When the reaction C2H5* → H* + C2H4(g) (β-hydride elimination; the group's β H atom goes to a surface As atom that is bonded to its site) at two bonded surface atoms (Ga-C2H5 and bare As) on otherwise bare GaAs(110) (1.35 nm² surface cell) is calculated with r2SCAN+rVV10, the Bader charge of the reacting As atom at the transition state is -0.47 e, the Bader charge of the reacting Ga atom at the transition state is 0.88 e and the Bader charge of the reacting H atom at the transition state is -0.08 e.

We ran r2SCAN+rVV10 on the reaction Al(CH3)3(g) → Al(CH3)2* + CH3* (dissociative adsorption; Al(CH3)2 goes to the As atom and CH3 to the In atom) at two bonded surface atoms (bare In and bare As) on bare InAs(110) (1.57 nm² surface cell) and found that its Bader charge of the reacting As atom at the transition state is -1.27 e, its Bader charge of the reacting In atom at the transition state is 0.92 e, its Bader charge of the reacting Al atom at the transition state is 2.29 e and its Bader charge of the reacting C atom at the transition state is -0.45 e.

We ran r2SCAN+rVV10 on the reaction Sb (adatom) + As (top layer) → Sb (top layer) + As (adatom) (an adatom's exchange into the top layer) on bare AlAs(110) (1.36 nm² surface cell) and found that its Bader charge of the reacting As atom at the transition state is -0.89 e and its Bader charge of the reacting Sb atom at the transition state is -0.98 e.

When the reaction Bi (adatom) + As (top layer) → Bi (top layer) + As (adatom) (an adatom's exchange into the top layer) on clean AlAs(110) (1.36 nm² cell) is calculated with r2SCAN+rVV10, the Bader charge of the reacting As atom at the transition state is -0.93 e and the Bader charge of the reacting Bi atom at the transition state is -0.77 e.

When the reaction CH3* + H* → CH4(g) (recombinative desorption) at two bonded surface atoms (Ga-CH3 and As-H) on otherwise bare In0.5Ga0.5As(110) (1.46 nm² surface cell) is calculated with r2SCAN+rVV10 (remark: one random arrangement of the alloy), the Bader charge of the reacting As atom at the transition state is -0.58 e, the Bader charge of the reacting Ga atom at the transition state is 0.85 e, the Bader charge of the reacting H atom at the transition state is 0.00 e and the Bader charge of the reacting C atom at the transition state is -0.39 e.